Calculated properties

Ca₆Sc₂N₂BiSb₃ (C2)
functional: DFT (r2SCAN)
formation energy referenced to the Immm phases of Ca₃ScNSb₂ and Ca₃ScNBi₂: 0.711 meV/atom